Crystal & System & Theory & Remark & ZPE contribution to the diffusion activation energy [eV] \\
\hline
one argon atom introduced into the amorphous WSi$_{2}$ structure & mean over cells & r²SCAN & not checked against measurements; a site's energy may be too low, if the glass itself settled; a cell of the glass isn't fully settled; the settled glass's own saddles weren't calculated, which makes the barrier unsure; a most stable site has a host atom moved to another place, and a lower one may have been missed; the chain of hops may not join up in DFT; a learned potential made the glass & -0.01 \\
an extra O atom in amorphous Ti38B25N37 & mean over cells & r²SCAN & not checked against measurements; a cell of the glass isn't fully settled; the settled glass's own saddles weren't calculated, which makes the barrier unsure; a most stable site has a host atom moved to another place, and a lower one may have been missed; a site's energy may be too low, if the glass itself settled; a learned potential made the glass & -0.01 \\